Calculated properties

| formula | space group | system | functional | remark | result |
|---|---|---|---|---|---|
| alpha-manganese selenide | - | (311) facet, outermost layer half a plane of Se, subsurface Mn | r²SCAN | - | direction-averaged surface stress (tensile positive) 0.7 N/m |
| zinc oxide | - | vacancy-assisted diffusion of substitutional magnesium on zinc sites, doubly negative | r²SCAN | this method missed its lab check | barrier height for (0 0 1) in-plane migration 1.00 eV |
| GeIrSe | No. 4 | phosphorus substitutional on selenium, site 2a at 0.34 0.26 0.94 | r2SCAN with HSE06 band edges | - | transition level ε(0/1-) measured from the VBM 0.01 eV; transition level ε(0/1-) measured down from the CBM 1.34 eV |
| Ta₂CTe₂ | No. 164 | - | r2SCAN+rVV10 | - | layer height h from lowest to highest nucleus 6.20 Å; monolayer strain on release from the crystal 0.0 %; interlayer distance in the bulk crystal 9.74 Å; distance of closest approach between atoms of different layers 4.05 Å |
| baddeleyite (zirconia) | - | complex formed by a magnesium substitutional on zirconium and a fluorine substitutional on oxygen | r²SCAN | - | metastable transition level ε(0/1-) measured from the VBM 0.12 eV |
| V0.25Sc0.75B2 | P6/mmm | random alloy | r²SCAN | - | ⟨dNN(V–B)⟩ 2.44 Å; ⟨dNN(Sc–B)⟩ 2.48 Å |
| kappa-Zr₉Mo₄Fe | - | Fe–Mo antisite pair, charge: 0 | r²SCAN | - | energy cost of swapping two nearby atoms 1.07 eV |
| lanthanum fluoride selenide | No. 194 | zirconium substitutional on lanthanum | r2SCAN with HSE06 band edges | further charges may be stable | unpaired electron number in the q = +1 state 0.00; unpaired electron number in the q = 0 state 1 |
| La3IrAl3Si2 | P-62m | (10-10) surface, ending in La over Si | r²SCAN | - | surface formation energy 1.1 J m⁻² |
| SrBiO3 | P21/c | (10-1) surface, ending in O over O and O | r²SCAN | - | E_CBM − ESS (lowest unoccupied surface state) 0.20 eV; direction-averaged surface stress (tensile positive) 0.9 N/m |
| HgSnSe | No. 67 | (010) facet, outermost layer half a plane of Hg, subsurface SnSe | r2SCAN+rVV10 | - | outward displacement of the outermost Hg atoms relative to the slab centre -0.10 Å |
| ordered MgSn₀.₅Si₀.₅P₂ | No. 82 | neutral vacant silicon site, Si-rich | r²SCAN | ends as P on Si's site beside a vacancy of P | variation of the total magnetic moment 0.0 μB |
| Hf3SnO8 | P2 | (001) surface, ending in 2 O over 2 Hf, from the bulk band edges | r²SCAN | - | ionization energy 7.5 eV |
| ordered Mg₀.₅Hg₀.₅SiP₂ | No. 82 | aluminum substitutional on silicon, site 2b at 0 0 0.5 | r2SCAN with HSE06 band edges | - | unpaired electron number in the q = 0 state 1; unpaired electron number in the q = -1 state 0.00 |
| BaPr₂MnS₅ | No. 140 | (102) facet, outermost layer Pr, subsurface S | r²SCAN | - | surface formation energy 0.7 J m⁻² |
| CuAu2InO6 | C2/c | - | r2SCAN+rVV10 | - | exfoliation energy (E_exf) 35.2 meV/Å^2; exfoliation energy 131 meV atom⁻¹; interlayer binding energy without relaxation of the isolated layer 44.6 meV/Å^2 |